{"compound": "reaction Ru(Me-amd)2(CO)2(g) + 1/2 O2(g) → Ru(s) + 2 CH3NC(CH3)NCH2(g) + 2 CO(g) + H2O(g)", "system": "Me-amd: N,N'-dimethylacetamidinate", "method": "optB88-vdW//rev-vdW-DF2", "remark": "this method missed its lab check, putting depositions too far uphill", "electronic reaction energy [eV]": 2.25, "reaction free energy with each gas at 1 bar (200 °C) [eV]": -0.58, "reaction free energy with each gas at 1 bar (300 °C) [eV]": -1.11, "reaction free energy with each gas at 1 bar (400 °C) [eV]": -1.63}
{"compound": "reaction MoO2Cl2(g) + 5 SiH2I2(g) → MoSi2(s) + SiCl2(g) + 2 SiO(g) + 5/2 H2(g) + 5 HI(g) + 5 I(g)", "method": "optB88-vdW//rev-vdW-DF2", "remark": "this method missed its lab check, putting depositions too far uphill", "electronic reaction energy [eV]": 13.89, "reaction free energy with each gas at 1 bar (200 °C) [eV]": 8.37, "reaction free energy with each gas at 1 bar (300 °C) [eV]": 7.30, "reaction free energy with each gas at 1 bar (400 °C) [eV]": 6.23}
{"compound": "the reaction Mo(PhEt)2(g) → Mo(s) + PhEt(g) + cyclo[C(CHCH2)CHCHCHCHCH](g) + H2(g)", "system": "PhEt: ethylbenzene", "method": "r²SCAN+rVV10//rev-vdW-DF2", "remark": "this method missed its lab check, putting depositions too far uphill", "electronic reaction energy [eV]": 0.22, "reaction free energy with each gas at 1 bar (200 °C) [eV]": -1.62, "reaction free energy with each gas at 1 bar (300 °C) [eV]": -1.96, "reaction free energy with each gas at 1 bar (400 °C) [eV]": -2.29}
{"compound": "the reaction Ir(CH2CHCH2)(CO)3(g) + 1/2 O3(g) → Ir(s) + CH2CCH2(g) + 3 CO(g) + 1/2 O2(g) + 1/2 H2O(g)", "method": "r²SCAN+rVV10//rev-vdW-DF2", "remark": "this method missed its lab check, putting depositions too far uphill", "electronic reaction energy [eV]": 1.37, "reaction free energy with each gas at 1 bar (200 °C) [eV]": -1.28, "reaction free energy with each gas at 1 bar (300 °C) [eV]": -1.79, "reaction free energy with each gas at 1 bar (400 °C) [eV]": -2.28}
{"compound": "the reaction Co(tmeda)Cl2(g) + CH3CH(CH3)OH(g) → Co(s) + tmeda(g) + CH3C(CH3)O(g) + 2 HCl(g)", "system": "tmeda: tetramethylethylenediamine", "method": "RPBE//rev-vdW-DF2", "remark": "this method missed its lab check, putting depositions too far uphill", "electronic reaction energy [eV]": 1.08, "reaction free energy with each gas at 1 bar (200 °C) [eV]": -0.64, "reaction free energy with each gas at 1 bar (300 °C) [eV]": -0.93, "reaction free energy with each gas at 1 bar (400 °C) [eV]": -1.22}
{"compound": "reaction Cu(acac)2(g) + 1/2 (CH3)2NNH2(g) → Cu(s) + 4/3 Hacac(g) + 2/3 CH3CCH(g) + 2/3 CH2CO(g) + 1/2 CH2NH(g) + 1/2 HCN(g) + 2/3 H2O(g)", "system": "Hacac: acetylacetone (enol), acac: acetylacetonate", "method": "RPBE//rev-vdW-DF2", "remark": "this method missed its lab check, putting depositions too far uphill", "electronic reaction energy [eV]": 1.56, "reaction free energy with each gas at 1 bar (200 °C) [eV]": -0.98, "reaction free energy with each gas at 1 bar (300 °C) [eV]": -1.44, "reaction free energy with each gas at 1 bar (400 °C) [eV]": -1.91}